First-principles data

Calculations on Ce2TeSe3 (Pma2) with r²SCAN+rVV10 yield a plasma frequency of 1.24 eV, a rms Fermi velocity of 4.20 ×10⁵ m/s, a resistivity times mean free path of 151 ×10⁻¹⁶ Ω m², a lowest plasma frequency of 0.53 eV, a highest plasma frequency of 1.70 eV and a resistivity times mean free path along best axis of 84.3 ×10⁻¹⁶ Ω m².
With DFT-r2SCAN, we obtain for CoNi₄Pt₃ (P4/mmm) a magnetisation of 0.73 T and a spin polarisation at Fermi level of -66 %.